According to r2SCAN, Al₂CuRh (Pmmm) (on the lattice of AgCuAl2) has a density of states N(E) averaged over approximately E_F ± 0.2 eV of 0.325 states/eV per atom and a Fermi-surface average of v_F of 7.940 10⁵ m/s.